Computed values

V3CrRu4 in Pmmm by r2SCAN with spin–orbit coupling => magnetocrystalline anisotropy constant 0.088 MJ/m³, MCA energy 0.015 meV per magnetic atom
Co2Pt in Immm by r2SCAN with spin–orbit coupling => magnetocrystalline anisotropy constant 6.04 MJ/m³, MCA energy 0.71 meV per magnetic atom, magnetic anisotropy field HK 11 T, hardness parameter κ 2.05, upper bound on (BH)_max 358 kJ/m³
YZrCo2Zn in Imm2 by r2SCAN with spin–orbit coupling => magnetocrystalline anisotropy constant 0.20 MJ/m³, MCA energy 0.052 meV per magnetic atom
VCrB4 in P6/mmm by r2SCAN with spin–orbit coupling => magnetocrystalline anisotropy constant -0.20 MJ/m³, MCA energy -0.057 meV per magnetic atom
Ni3Cu in P-6m2 by r2SCAN with spin–orbit coupling => magnetocrystalline anisotropy constant -0.37 MJ/m³, MCA energy -0.033 meV per magnetic atom
ZrCoAs2 in P4/nmm by r2SCAN with spin–orbit coupling => magnetocrystalline anisotropy constant 0.067 MJ/m³, MCA energy 0.027 meV per magnetic atom
MnTi4Se8 in F-43m by r2SCAN with spin–orbit coupling => magnetocrystalline anisotropy constant 0.014 MJ/m³, MCA energy 0.0051 meV per magnetic atom
CoNi in Pmmn by r2SCAN with spin–orbit coupling => magnetocrystalline anisotropy constant 0.37 MJ/m³, MCA energy 0.024 meV per magnetic atom, magnetic anisotropy field HK 0.65 T, hardness parameter κ 0.48, upper bound on (BH)_max 397 kJ/m³ [experimental value: Co0.5Ni0.5 (alloy, Fm-3m): magnetic anisotropy constant -0.0108 MJ/m³ (293 K, K1; composition in %)]
Sc2Cr2O7 in C2/m by r2SCAN with spin–orbit coupling => magnetocrystalline anisotropy constant 0.010 MJ/m³, MCA energy 0.0045 meV per magnetic atom
CrMn2Ir5 in Pbam by r2SCAN with spin–orbit coupling => magnetocrystalline anisotropy constant 0.31 MJ/m³, MCA energy 0.071 meV per magnetic atom
FeCoGaAl in I-4m2 by r2SCAN with spin–orbit coupling => magnetocrystalline anisotropy constant -0.083 MJ/m³, MCA energy -0.012 meV per magnetic atom
Ni2Zn in C2/m by r2SCAN with spin–orbit coupling => magnetocrystalline anisotropy constant 0.10 MJ/m³, MCA energy 0.021 meV per magnetic atom, magnetic anisotropy field HK 1.2 T, hardness parameter κ 1.69, upper bound on (BH)_max 9 kJ/m³
Pd4PtAu in P4/mmm by r2SCAN with spin–orbit coupling => magnetocrystalline anisotropy constant 4.34 MJ/m³, MCA energy 0.84 meV per magnetic atom, upper bound on (BH)_max 9 kJ/m³
MnIrS3 in R-3 by r2SCAN with spin–orbit coupling => magnetocrystalline anisotropy constant -1.16 MJ/m³, MCA energy -0.63 meV per magnetic atom
InV4Te8 in F-43m by r2SCAN with spin–orbit coupling => magnetocrystalline anisotropy constant -1.15 MJ/m³, MCA energy -0.64 meV per magnetic atom
Ti3V3Sb2 in R32 by r2SCAN with spin–orbit coupling => magnetocrystalline anisotropy constant 0.024 MJ/m³, MCA energy 0.0066 meV per magnetic atom
CaZn2IrO6 in C2/c by r2SCAN with spin–orbit coupling => magnetocrystalline anisotropy constant 1.53 MJ/m³, MCA energy 1.2 meV per magnetic atom
RbMnZrSe3 in Cmcm by r2SCAN with spin–orbit coupling => magnetocrystalline anisotropy constant 0.0012 MJ/m³, MCA energy 0.0012 meV per magnetic atom
VCr2C2 in Cmcm by r2SCAN with spin–orbit coupling => magnetocrystalline anisotropy constant 0.31 MJ/m³, MCA energy 0.047 meV per magnetic atom
Nb2FeNi9 in P4/mmm by r2SCAN with spin–orbit coupling => magnetocrystalline anisotropy constant 0.52 MJ/m³, MCA energy 0.23 meV per magnetic atom, magnetic anisotropy field HK 3.3 T, hardness parameter κ 2.03, upper bound on (BH)_max 32 kJ/m³
Hf5Mn4Pt in P4/mmm by r2SCAN with spin–orbit coupling => magnetocrystalline anisotropy constant 2.12 MJ/m³, MCA energy 1.1 meV per magnetic atom
Fe4ZnAl in Cmcm by r2SCAN with spin–orbit coupling => magnetocrystalline anisotropy constant 0.35 MJ/m³, MCA energy 0.040 meV per magnetic atom, magnetic anisotropy field HK 0.55 T
TiFe3Co4 in Pmmm by r2SCAN with spin–orbit coupling => magnetocrystalline anisotropy constant 0.19 MJ/m³, MCA energy 0.016 meV per magnetic atom
VPd6Sb in P4/mmm by r2SCAN with spin–orbit coupling => magnetocrystalline anisotropy constant 0.52 MJ/m³, MCA energy 0.40 meV per magnetic atom
FeRh2Ir9 in P4/mmm by r2SCAN with spin–orbit coupling => magnetocrystalline anisotropy constant 0.56 MJ/m³, MCA energy 0.59 meV per magnetic atom
CrPd8Pt2 in C2/m by r2SCAN with spin–orbit coupling => magnetocrystalline anisotropy constant 0.11 MJ/m³, MCA energy 0.11 meV per magnetic atom
ScTiCo2Sb2 in Pmn21 by r2SCAN with spin–orbit coupling => magnetocrystalline anisotropy constant 0.026 MJ/m³, MCA energy 0.0085 meV per magnetic atom, μ₀M_spin 0.05 T
LaCo2Al2B in P4/mmm by r2SCAN with spin–orbit coupling => magnetocrystalline anisotropy constant 0.046 MJ/m³, MCA energy 0.013 meV per magnetic atom
Sc2FeAl3 in P63/mmc by r2SCAN with spin–orbit coupling => magnetocrystalline anisotropy constant 0.067 MJ/m³, MCA energy 0.043 meV per magnetic atom
C13H9MnNO5 in Imma by r2SCAN with spin–orbit coupling => magnetocrystalline anisotropy constant 0.0099 MJ/m³, MCA energy 0.020 meV per magnetic atom
Cr2CoNi6 in Fmmm by r2SCAN with spin–orbit coupling => magnetocrystalline anisotropy constant 0.76 MJ/m³, MCA energy 0.16 meV per magnetic atom, magnetic anisotropy field HK 3.8 T, hardness parameter κ 1.94, upper bound on (BH)_max 51 kJ/m³
NbCoRhPt in Pmmm by r2SCAN with spin–orbit coupling => magnetocrystalline anisotropy constant 0.47 MJ/m³, MCA energy 0.17 meV per magnetic atom